Crystal	Space group	System	Method	Remark	γ_surf [J m⁻²]
LiCaCuSiS4	P2_1/c	(101)-oriented surface	r2SCAN	-	0.4
NaLa2BiSeS	R3m	(11-20)-oriented surface	r²SCAN+rVV10	-	0.8
NaAg3In4S8	R-3m	(12-32)-oriented surface	r2SCAN	-	0.5
BeSiS3	C222	(001)-oriented surface	r²SCAN+rVV10	may be polar	0.9
La2Si2As2P3H	P2_1	(10-1)-oriented surface	r2SCAN	-	0.7
In4GeTe5	I4/m	(001) surface	r²SCAN+rVV10	-	0.4
yttrium pyrogermanate	P4_32_12	(101)-oriented surface	r²SCAN+rVV10	perhaps lowered by a distortion	1.4
Ga4BiSb3	R3m	(11-20)-oriented surface	r2SCAN	-	0.5